First-principles data

At the HSE06 level, the (0001) face of hexagonal LaH$_3$O$_3$ (thickness t = 7.6 Å) shows a specific surface energy of 0.52 J/m². At the PET-OMat-S (machine-learned potential) level, the (010) face of Cu$_3$Nb$_2$O$_8$ [P$\bar{1}$, No. 2] (thickness t = 14.4 Å) (remark: not the ground state) shows a specific surface energy of 1.81 J/m². At the PET-MAD-S 1.6 (machine-learned potential) level, the (010) face of Mg$_2$BN$_2$Br [C2/c, No. 15] (thickness t = 9.9 Å) shows a specific surface energy of 0.86 J/m². At the PBEsol level, the (11$\bar{2}$0) face of Cd$_5$S$_3$Te$_2$ [R3m, No. 160] (thickness t = 8.6 Å) shows a specific surface energy of 0.26 J/m². At the r²SCAN+SOC level, the (0001) face of TaRh$_3$ [P6$_3$/mmc, No. 194] (thickness t = 4.4 Å) shows a specific surface energy of 2.39 J/m². At the PBEsol level, the (100) face of GdCuO$_3$ [Pnma, No. 62] (thickness t = 9.4 Å) shows a specific surface energy of 1.03 J/m². According to HSE06, the (100) face of CdHgZnS$_3$ [P2$_1$, No. 4] (thickness t = 18.1 Å) has a specific surface energy of 0.29 J/m². At the PET-OMat-S (machine-learned potential) level, the (001) face of Ag$_5$Al$_6$ [C2/m, No. 12] (thickness t = 13.3 Å) shows a specific surface energy of 0.97 J/m². At the r2SCAN level, the (100) face of AgCu$_3$ [P4/nmm, No. 129] (thickness t = 5.5 Å) shows a specific surface energy of 1.46 J/m². At the r²SCAN+SOC level, the (001) face of PtCu [I4$_1$/amd, No. 141] (thickness t = 3.8 Å) shows a specific surface energy of 2.01 J/m². According to r2SCAN, the (11$\bar{2}$0) face of AuCuSnBi [P3m1, No. 156] (thickness t = 8.7 Å) has a specific surface energy of 0.62 J/m². At the PET-OMat-S (machine-learned potential) level, the (110) surface of FeNi5 [P4/mmm] (10.4 Å film) shows a specific surface energy of 2.44 J/m².